DFT results

1. monoclinic gallium(III) oxide, Li_{Ga}-F_{O}, charge +1, spin 1, on the Ga site with 4 O at a mean 1.84 Å and the O site with 3 Ga at a mean 1.91 Å, about Cs symmetry, nucleus: Ga with 4 O at 1.83 to 1.86 Å, 3.27 Å from the atom with the most spin: DD-PBE0 on HSE06 geometries (remark: the isotropic part lacks core polarization) ⁶⁹Ga isotropic hyperfine coupling -18.0 MHz, anisotropic part (A∥ − a_iso)/2 of the ⁶⁹Ga hyperfine interaction 0.41 MHz
2. GaN (gallium nitride), point defect Rh_{Ga}, charge -1, spin 3/2, about C3v symmetry, nucleus: Ga with 4 N at 1.95 to 1.97 Å, 5.16 Å from the atom with the most spin: r²SCAN on HSE06 geometries (remark: the isotropic part lacks core polarization; in a test radical the isotropic part was over 25% off the all-electron value) ⁶⁹Ga isotropic hyperfine coupling -1.83 MHz, anisotropic part (A∥ − a_iso)/2 of the ⁶⁹Ga hyperfine interaction 0.20 MHz